chalcopyrite LiInTe2 (I-42d) | the study of doping limits (r2SCAN+rVV10, against HSE06's band edges) | n-type doping limit below the conduction-band bottom 0.46 eV
Ba2InSbSe5 (Cmc2_1, orthorhombic) | the study of doping limits (r2SCAN+rVV10, against HSE06's band edges) | n-type doping limit below the conduction-band bottom 0.36 eV
Ca2Cl3GeLaS4 (Cmc2_1, orthorhombic) | the study of doping limits (r2SCAN, against HSE06's band edges) | n-type doping limit below the conduction-band bottom 1.12 eV | p-type doping limit above the valence-band top 1.29 eV
Ag25Bi3O18 (P-3) | the study of doping limits (r2SCAN, against HSE06's band edges) | n-type doping limit below the conduction-band bottom -0.09 eV